Computed values

1. ZrCa3CAs2 in P-6m2: DFT-r2SCAN E_f -0.7 eV atom⁻¹
2. SiC in P63/mmc: DFT (LDA) E_f 0.4 eV atom⁻¹ [measured: SiC (β, cubic, F-43m): formation enthalpy -65.3 kJ/mol (298 K)]
3. CaMnF2I2 in R-3m: DFT (LDA) (remark: doubtful: it includes the strain energy of another functional's geometry) E_f -1.6 eV atom⁻¹
4. Ga4ZnCdO8 in F-43m: DFT (LDA) (remark: doubtful: it includes the strain energy of another functional's geometry) E_f -2.0 eV atom⁻¹
5. Ga2LiAu in Fm-3m: MS2 (remark: doubtful: it includes the strain energy of another functional's geometry) E_f -0.3 eV atom⁻¹
6. Ru4Ni3 in I4/mmm: vdW-DF-C09 (remark: doubtful: it includes the strain energy of another functional's geometry) E_f 0.1 eV atom⁻¹
7. Re2ZrHfSi2 in P-62m: DFT-PBE E_f -0.8 eV atom⁻¹
8. Mg3SSeTe in P3m1: DFT-r2SCAN E_f -1.4 eV atom⁻¹
9. Ni7ZrSi8 in Cmmm: PET-OMat-S (machine-learned potential) E_f -0.3 eV atom⁻¹
10. In2CdMnCl6 in R3: DFT-PBE (remark: doubtful: it includes the strain energy of another functional's geometry) E_f -1.0 eV atom⁻¹
11. Mo2VWTe8 in P3m1: rev-vdW-DF2 E_f -0.2 eV atom⁻¹
12. HgZnSTe in P3m1: SevenNet-0 (machine-learned potential) E_f -0.3 eV atom⁻¹
13. CrTe2 in Pa-3: rSCAN (remark: doubtful: it includes the strain energy of another functional's geometry) E_f -0.3 eV atom⁻¹
14. TiAl2SrO6 in P4/mmm: DFT-r2SCAN E_f -2.9 eV atom⁻¹
15. Li2PdO2 in C2/c: MACE-MPA-0 (machine-learned potential) E_f -1.2 eV atom⁻¹
16. GaTlO2 in P4mm: rev-vdW-DF2 E_f -1.1 eV atom⁻¹